- W3TaSe8 (space group Pmm2): r2SCAN+D3(BJ) average DOS within approximately ±0.4 eV of the Fermi level 0.258 states/eV per atom
- HfIrCu4 (space group F-43m), Sc substituting for Hf, 1 in 4: r²SCAN average DOS within approximately ±0.4 eV of the Fermi level 0.613 states/eV per atom
- Y8AsP3Te4 (space group R-3m), Sc substituting for Y (next to 1 As, 2 P and 3 Te), 1 in 16: r²SCAN average DOS within approximately ±0.4 eV of the Fermi level 0.355 states/eV per atom
- AgMg2BaGe (space group I4mm), Si substituting for Ge, substituted fraction x = 1/5: TM average DOS within approximately ±0.4 eV of the Fermi level 0.457 states/eV per atom
- Ti3Pd (space group Pm-3n), V substituting for Ti, 1 in 24: r2SCAN+SOC average DOS within approximately ±0.4 eV of the Fermi level 1.202 states/eV per atom
- Cr2Mo (space group P6_3/mmc), neutral C interstitial defect, calculated in a cell of 36 atoms: HSE average DOS within approximately ±0.4 eV of the Fermi level 0.728 states/eV per atom
- SnSbAs2 (space group R3m), Bi substituting for Sn, 14.3% Bi: HSE average DOS within approximately ±0.4 eV of the Fermi level 0.339 states/eV per atom
- TlSmS2 (space group R-3m), neutral Tl on the Sm site, calculated in a cell of 28 atoms: r²SCAN (remark: doubtful: the cells may be in different spin or electronic states, so their differences needn't come from the stated change) average DOS within approximately ±0.4 eV of the Fermi level 0.420 states/eV per atom, spin polarization around the Fermi energy 79.61 %